First-principles data

DD-RSH-CAM gives an interstitial cobalt atom (Co$_{i}$) in ordered In$_{0.25}$Al$_{0.75}$P [P$\bar{4}$3m, no. 215] (ordered alloy) (remark: this charge state isn't settled) a nearest-neighbour distance d$_{NN}$ of Co (neighbour: P), charge +2 of 2.38 angstrom, a nearest-neighbour distance d$_{NN}$ of Co (neighbour: P), charge +1 of 2.38 angstrom and a nearest-neighbour distance d$_{NN}$ of Co (neighbour: P), charge 0 of 2.31 angstrom.